At the r²SCAN + T-matrix and Boltzmann transport level, Ge substituting for Zn in zinc-blende ZnTe (neutral) (remark: this method missed its lab check) shows a defect concentration giving ΔκL/κL,0 = −10% at room temperature of 1e+18 cm⁻³ and a defect concentration giving ΔκL/κL,0 = −50% at room temperature of 4.7e+19 cm⁻³.

According to r²SCAN-D4/SMD//B3LYP-D4, the aqueous cleavage of the Si-O bond of Si(OH)3-OB(OH)3⁻ (a cluster model of borosilicate glass) by HF2⁻ with NH4⁺ (3 further explicit waters, etchant at 1 mol/L, its parts already together, associative path) (remark: this method missed its lab check; in ωB97M-V/SMD it lies below a neighboring minimum, so is no barrier from that side) has a G_rel of the 3rd TS (Si-O bond-breaking step, T = 25 °C, zero at isolated reactants) of 6.5 kJ/mol.

According to rev-vdW-DF2, the reaction MoCp2Cl2* → MoCpCl2* + (Cp)* on Mo(110) precovered with 14.3 Al per nm² (1.75 nm² cell) (remark: this method missed its lab check on clean surfaces' barriers; the clean surface's value is doubtful; the clean surface was searched harder than the layer; only an estimate, as no saddle converged; it binds differently on the clean surface) has a ΔETS relative to the clean surface (gas-phase reference for both) of 2.69 eV.

According to r²SCAN+rVV10 on rev-vdW-DF2 geometries, an ordered monolayer of the thiol C10H5F17S (R-SH → RS* + H*, R = 1H,1H,2H,2H-perfluorodecyl, H* on a surface anion) on clean rutile TiO₂ (110) surface (2.61 molecules per nm², 1 per cell) (remark: this kind of calculation missed its lab check; sensitive to the slab's thickness; such changes were mostly too negative) has a coating-induced work function change Δφ from the vacuum level shift under flat-band conditions of 0.30 eV.

According to r²SCAN, a single S atom inserted into amorphous Ta₃₆Si₁₄N₅₀ (mean over cells, without zero-point energy) (remark: not checked against measurements; a cell of the glass isn't fully settled; the settled glass's own saddles weren't calculated, which makes the barrier unsure; a most stable site has a host atom moved to another place, and a lower one may have been missed; leaves out a cell with no converged saddle; for H in metallic glasses such barriers are mostly above the measured ones; a learned potential made the glass) has a diffusion energy barrier of 3.72 eV.

At the CCSD(T) with measured sublimation enthalpies and rev-vdW-DF2's formation energy of the solid level, the reaction Mo(CO)₆(g) + 4 Si₂Cl₆(g) → MoSi₂(s) + 6 SiCl₄(g) + 6 CO(g) shows a reaction enthalpy ΔH at T = 298 K of 0.17 eV.

At the rev-vdW-DF2 level, CH₃CHCH₂(ads) → CH₃CHCH(ads) + H(ads) on Si-terminated Mo₅Si₃(110) (remark: not checked against measurements) shows a ΔrE for separately adsorbed species of 0.09 eV.

According to HSE06, F on N's site with added H near the interface of SiO2 on the polar faces of GaN (3.2 Å into the GaN from interface 1, the Ga face, (0001), of GaN against SiO2) (remark: one site in one model; a metastable level; its depth differs with its charge; this method missed its lab check) has a +2/+1 CTL relative to the GaN VBM of 0.20 eV.

According to r²SCAN, SiC (silicon carbide) (F4̄3m, No. 216) (in uniaxial strain normal to (111), lateral lattice held) has an interatomic distance of the most elongated Si-C neighbor pair at 0% strain in tension of 1.886 Å, an interatomic distance of the most elongated Si-C neighbor pair at 1.2% strain in tension of 1.903 Å, an interatomic distance of the most elongated Si-C neighbor pair at 3% strain in tension of 1.932 Å, an interatomic distance of the most elongated Si-C neighbor pair at 6% strain in tension of 1.987 Å, an interatomic distance of the most elongated Si-C neighbor pair at 9% strain in tension of 2.051 Å and an interatomic distance of the most elongated Si-C neighbor pair at 12% strain in tension of 2.128 Å.

According to LC-ωPBE-D3(BJ)/SMD//B3LYP-D4, aqueous H₂O₂–F⁻ oxidation of the Si–Si bond of Si(SiH₃)₃–SiH₃ as a molecular model of silicon (3 further explicit waters, etchant at 1 mol/L, its parts already together, multistep oxidation) (remark: this method missed its lab check) has a Gibbs free energy of activation ΔG‡ at 25 °C for the greatest climb from the reactants or any previously reached minimum of 126.0 kJ/mol and a log10 of the Eyring rate constant per bond (s⁻¹) at 25 °C and 1 M preassociated etchant of -9.3.

At the r²SCAN level, ZnO in the flat-layer P6_3/mmc-type hexagonal structure (planarity imposed), cation sites 8.33% occupied by Sc and 4.17% vacant for charge neutrality (stress-free, one quasi-random Zn42Sc4O48 cell) shows an a-axis length of 3.432 Å and a lattice constant c of 4.486 Å.

According to PBEsol on r²SCAN geometries, N on O's site (1.5 Å outside the electrode's outer plane; nearest its centre are N at 0.0 Å, Si at 1.7 Å and Mo at 2.1 Å) in a stack of Mo(110)/a-SiO₂/Mo(110) stack with 1.8 extra O atoms per nm² (remark: atoms' shifts narrowly missed their lab check; one small model of the interface; the stack has a lower, rebuilt form) has an initial-state contribution to the defect-induced Mo 3d binding-energy shift of an atom 3.7 Å from the defect's center of -0.01 eV, an initial-state contribution to the defect-induced Mo 3d binding-energy shift of an atom 3.8 Å from the defect's center of 0.04 eV, an initial-state contribution to the defect-induced O 1s binding-energy shift of an atom 4.1 Å from the defect's center of -0.07 eV and an initial-state contribution to the defect-induced Mo 3d binding-energy shift of an atom 4.2 Å from the defect's center of 0.01 eV.

At the r²SCAN level, the O interstitial in VSi₂ (vanadium disilicide) (P6₂22, No. 180) (another low site, O next to 2 Si and 2 V, 1.66 Å from the nearest ideal Si site) shows a d_min(O-Si) of 1.77 Å and a d_min(O-V) of 1.96 Å.

According to r²SCAN on HSE06 geometries, Zr on Y's site next to a vacancy of O in cubic Y2O3 (Ia-3) (charge 0, spin 1/2, on the Y site with 6 O at a mean 2.28 Å, about C1 symmetry, nucleus: O with 1 Zr at 2.09 Å and 3 Y at 2.28 to 2.34 Å, 2.09 Å from the atom with the most spin) (remark: in a test radical the isotropic part was over 25% off the all-electron value) has a ¹⁷O isotropic hyperfine coupling constant of -5.60 MHz and an anisotropic ¹⁷O hyperfine coupling constant b (A∥ = a + 2b) of -3.92 MHz.

According to HSE06 + one-dimensional multiphonon theory, a pair made of N substituting for O and the H interstitial in bixbyite indium(III) oxide (Ia3̄, No. 206) (net spin 1 μB at charge +3 and 0 μB at charge +2, in a metastable form at charge +2) (remark: it has rearranged away from the named sites; one charge is never the lowest (negative U); a lower electronic state was found; the pair isn't bound at some charges; other routes probably dominate; such values missed their lab check badly, and real capture can be far faster) has a σn (direct multiphonon, 300 K, q = +3) of 7.3e-15 cm², a σn (direct multiphonon, 150 K, q = +3) of 1.7e-14 cm², a σn (direct multiphonon, 450 K, q = +3) of 4.3e-15 cm², a direct multiphonon rate coefficient for electron capture at room temperature into the defect with initial charge q = +3 of 1.8e-07 cm³/s and an Eσ for electron capture near 300 K, initial charge state q = +3 of -0.03 eV.

According to harmonic transition-state theory on rev-vdW-DF2, Al(CH₃)₃Cl(a) + Rh(PF₃)₂(a) → Rh(CH₃)(PF₃)₂(a) + Al(CH₃)₂Cl(a) on a Rh(100) surface (remark: this method missed its lab check on barriers; a ligand is bound by another atom than usual; only an estimate, as no saddle converged) has a lg(kf/s⁻¹) at 200 °C, site-normalised, unit coverages of 7.2, a lg(kf/s⁻¹) at 300 °C, site-normalised, unit coverages of 8.2 and a lg(kf/s⁻¹) at 400 °C, site-normalised, unit coverages of 8.9.